Within PBEsol, trigonal HfMoSeTe<sub>3</sub> [P3m1] is found to have an average DOS within approximately ±0.2 eV of the Fermi level of 0.304 states/eV per atom. Within PBE, Ga3As2Sb [P3m1] is found to have an atomic volume of 26 Å³ per atom. orthorhombic La<sub>2</sub>YAl<sub>3</sub>O<sub>9</sub> [Cmmm] (under 3 GPa pressure) was studied in PBE, where its calculated band-gap energy equals 3.3 eV. tetragonal ordered Sn<sub>0.5</sub>Ge<sub>0.25</sub>Si<sub>0.25</sub> [P-4m2] (+1% [110] uniaxial strain, lateral dimensions fixed) was studied in LAK, where its E<sub>strained</sub> − E<sub>unstrained</sub> equals 0.849 meV per atom and its σ (uniaxial, tension positive) equals 0.916 GPa. cubic LiBaTiH<sub>6</sub> [F-43m] was studied in PET-OMat-S (machine-learned potential), where its atomic volume equals 14 Å³ per atom. trigonal ordered Si<sub>0.5</sub>Ge<sub>0.25</sub>Sn<sub>0.25</sub> [P3m1] ([11-20] axis strained uniaxially by -1.6%) was studied in PBEsol, where its atomic volume equals 24 Å³ per atom. Within PET-OMAD-S (machine-learned potential), a free-standing 2D crystal of ZrS<sub>2</sub> (remark: without LO-TO splitting) is found to have a top zone-centre optical mode of 337 cm⁻¹. rhombohedral CaZnPt<sub>3</sub>O<sub>8</sub> [R3m] was studied in PBE, where its density equals 8.150 g/cm^3, its average distance from each atom to its closest neighbor equals 2.066 Å, its unit cell dimension a equals 6.207 Å, its c-axis lattice parameter equals 15.00 Å and its mean distance between the zinc site and the 6 closest atoms equals 2.256 Å.